First-principles data

Task: estimate the r2SCAN result for BaSr3In8Ge15 (R3, no. 146).
Answer: ρ_calc 5.54 g/cc, energy above the lowest-energy combination of other phases 47 meV per atom and crystal binding energy relative to isolated atoms 3.41 eV atom⁻¹

Task: estimate the r2SCAN result for Na2HgSiO4 (I-4, no. 82).
Answer: ρ_calc 5.04 g/cc, energy above the lowest-energy combination of other phases 56 meV per atom and crystal binding energy relative to isolated atoms 4.29 eV atom⁻¹